We ran r²SCAN on the (010) facet of Y₆As₅Bi in C2/m (film thickness 12.4 Å) and found that its mean nearest-neighbour (NN) spacing is 2.851 Å, its distance between the top and bottom atomic planes of the slab is 10.53 Å and its minimum interatomic distance is 2.792 Å.

We ran GGA-PBEsol on a neutral Ag-on-Si antisite in SrAg2Si2 in I4/mmm (25-atom cell) and found that its mean density of states in a window of roughly ±0.4 eV centred on EF is 0.327 states/eV per atom.

When a neutral Lu vacancy (next to 2 S and 4 Se) in Lu4Se3S in Pm-3m (32-atom cell, from the pure elements) is calculated with GGA-PBEsol, the E_form is 0.07 eV.

We ran GGA-PBEsol on the (110) surface of InAlS2 in C2/m (5.1 Å film) and found that its mean nearest-neighbour (NN) spacing is 2.408 Å, its distance between the top and bottom atomic planes of the slab is 4.108 Å and its minimum interatomic distance is 2.245 Å.

We ran GGA-PBEsol on TiPd4Ni3Ge4 in P-42m and found that its minimum optical phonon frequency ω_min at the Γ point (imaginary modes negative) is 43.19 cm^-1.

We ran PET-MAD-S 1.6 (machine-learned potential) on a S dopant on a P site in YPt₃P in Pm (sublattice concentration 1/6) and found that its substitution energy is 1.23 eV.

When the (101̄0) facet of Sc₂Co₃Ga in P6₃/mmc (film thickness 4.3 Å) is calculated with HSE, the net magnetic moment μ is 0.71 μB/atom.

We ran r²SCAN on the (100) facet of CaMnRhP₂ in I4̄m2 (film thickness 5.9 Å) and found that its mean density of states in a window of roughly ±0.2 eV centred on EF is 0.513 states/eV per atom, its spin polarisation of the electronic states near the Fermi level is 4.41 % and its maximum site-projected spin moment is 3.382 μB.

We ran AM05 on a Pb dopant on a Mg site in Ca₂MgPt₄Al₃ in P4̄m2 (sublattice concentration 1/4) and found that its mean density of states in a window of roughly ±0.4 eV centred on EF is 0.483 states/eV per atom.

We ran MACE-MPA-0 (machine-learned potential) on an isolated sheet of stibnite diantimony trisulfide (1-layer) (remark: doubtful: it includes the strain energy of another functional's geometry) and found that its formation energy per atom is -0.23 eV/atom.

When SnGeS₂Se₂ in Cm is calculated with SevenNet-0+D3(BJ) (machine-learned potential), the formation energy per atom is -0.39 eV/atom.

We ran HISS on an isolated sheet of LuSbI₆ in C2 (3-layer) and found that its calculated smallest direct gap is 3.532 eV.